{"compound": "SnCN2", "space_group": "R-3m", "method": "optB88-vdW", "lowest optical-branch frequency at the BZ center (negative for an imaginary mode) [cm^-1]": 84.62}
{"compound": "PtCu3", "space_group": "C2/m, monoclinic", "system": "-2.25% isotropic strain within the (100) plane", "method": "MACE-MPA-0 (machine-learned potential)", "energy difference ΔE with respect to the unstrained lattice [meV per atom]": 13.53, "⟨σ_∥⟩ (tension positive) [GPa]": -7.846}
{"compound": "bismuth oxyselenide", "space_group": "I4/mmm, tetragonal", "system": "+1.5% uniaxial strain parallel to [001]", "method": "PBEsol", "strain averaged over the two transverse directions [%]": -0.283}
{"compound": "rocksalt scandium monosulfide", "method": "AM05", "density of states N(E) averaged over approximately E_F ± 0.2 eV [states/eV per atom]": 0.509, "mean Fermi speed [10⁵ m/s]": 7.526}